Task: estimate the WC result for TaNb2B2 (P4/mbm) ((001)-plane biaxial strain: +4.5%).
Answer: density of electronic states g(E) within roughly 0.2 eV on either side of the Fermi level 0.351 states/eV per atom